Crystal	Symmetry	Functional	d_min(Au–first shell) [Å]	Largest Au–ligand distance in the first coordination shell [Å]
AuInSn3	Cc	DFT (PBE)	2.893	2.956
K4AgAuBi2	C2/m	r2SCAN meta-GGA	2.763	2.763
Au3InBi	P2/m	DFT (PBEsol)	2.726	3.566
AuCuPd	P2/m	DFT (PBEsol)	2.678	2.899